DFT results

With DFT-r2SCAN, we obtain for an O atom (bonded to 4 In; 3.61 Å from the defect) at an O vacancy holding two H (charge +2; as one H on metal and a hydroxyl; the missing O was bonded to 3 In; nearest metals In at 2.0 Å, In at 2.3 Å, In at 2.7 Å, Zn at 2.8 Å and In at 3.5 Å) in amorphous oxide of In and Zn in the atomic ratio 5:1 (remark: not checked against measurements; a learned potential made the glass; without the cell's charged background, about 0.2 eV higher per unit of positive charge; with the core hole its sign may differ) an initial-state O 1s binding-energy shift (relative to its element's mean in the defect-free film) of 0.00 eV and an initial-state O 1s binding-energy shift (relative to the same atom without the defect) of -0.02 eV.